DFT results

SCAN predicts that Ni2SSe in P-6m2, no. 187 (at p = 4.5 GPa) has a computed energy band gap of 0.00 eV.

LDA gives PdAg3 in I4/mmm (+1.5% uniaxial strain along [001]) a computed energy band gap of 0.00 eV.

LDA predicts that NaLiNb2O6 in R3, no. 146 has a computed energy band gap of 3.12 eV.

r²SCAN gives InPbSi in P6_3/mmc, no. 194 a computed energy band gap of 0.00 eV.